Computed values

Within r²SCAN+rVV10, K2TcCl6 [Fm-3m] is found to have a first-order pressure coefficient of the electronic gap of -85.5 meV/GPa, a calculated volume deformation potential of the band gap a_V of 1.78 eV, a calculated logarithmic volume derivative of the minimum direct bandgap of 1.40 eV, a relative change in magnetic moment per unit volumetric strain, (dM/M)/(dV/V) of 0.09 and a B of 20.8 GPa. Within r2SCAN, Zr2Mn2Si2C [No. 12] is found to have a DOS at the Fermi level of 0.44 per eV per atom. Within r²SCAN+rVV10, K3AgSn3Se8 [No. 125] is found to have a mean atomic volume of 29.2 Å3/atom. Within r2SCAN, Mg3Ni2Si3 [Cmcm] is found to have an electric field gradient V_zz at Ni of 2.15 ×10²¹ V/m², an asymmetry parameter of the electric field gradient at Ni of 0.69, a modulus of the nickel nuclear quadrupole coupling e²Qq/h of 8.40 MHz and a frequency of the uppermost Ni NQR line of 4.52 MHz. CaRuBN [No. 129] was studied in HSE06, where its calculated band-gap energy equals 0.00 eV. NH4HPO3F [No. 2] was studied in r²SCAN+rVV10, where its conduction-band effective mass equals 0.53 m_0. Within r2SCAN, Mg8NiCu2 [No. 12] is found to have an average QTAIM charge of Mg of 1.38 e, an average QTAIM charge of Ni of -4.23 e and an average QTAIM charge of Cu of -3.40 e. C13H13N3O2S [No. 2] was studied in r²SCAN+rVV10, where its electron effective mass for density of states calculations equals 8.9 m_0, its 300 K effective density of conduction-band states N_C equals 6.6e+20 cm⁻³, its energy separation between the two lowest conduction bands equals 0.04 eV, its effective hole mass equals 12 m_0, its valence band DOS mass equals 9.3 m_0 and its valence-band effective DOS at 300 K equals 7.2e+20 cm⁻³. Within HSE06, heidornite (Na2Ca3B5O8(SO4)2(OH)2Cl) is found to have a calculated band-gap energy of 7.51 eV. MgHfZr [No. 129] was studied in r2SCAN, where its real part of the relative permittivity at 633 nm equals -6.7 and its dielectric loss factor ε″ at 633 nm wavelength equals 26. Within r2SCAN, grandidierite MgAl3SiO6(BO3) is found to have a shear modulus of 88.1 GPa, an E-modulus of 222 GPa, a lateral contraction ratio ν of 0.26, a calculated density of 2.93 g/cc, a B of 151 GPa and an A^U of 0.52. Sr3AlAs3 [No. 64] was studied in r²SCAN+rVV10 shifted to the HSE06 gap, where its refractive index at 589 nm for light polarized along a equals 3.53, its real part of the refractive index for E ∥ b at 589 nm equals 3.22 and its refractive index n_c at 589 nm equals 3.30. ScPtSi [No. 189] was studied in r2SCAN, where its real part of the relative permittivity at 633 nm equals 4.1 and its dielectric loss factor ε″ at 633 nm wavelength equals 14. C10H10Br4MnN2 [No. 15] was studied in r²SCAN with spin–orbit coupling, where its MAE/V equals 0.030 MJ/m³ and its magnetocrystalline anisotropy (MCA) equals 0.063 meV per magnetic atom. MgNbNi6 [P4/mmm] was studied in r2SCAN, where its Nb 4d projected DOS at the Fermi level (states/eV per Nb atom) equals 0.18 and its Ni 3d projected DOS at the Fermi level (states/eV per Ni atom) equals 0.62. Ca2Rh2Cu [No. 71] was studied in r2SCAN, where its relative change in magnetic moment per unit volumetric strain, (dM/M)/(dV/V) equals 2.90 and its B equals 79.4 GPa.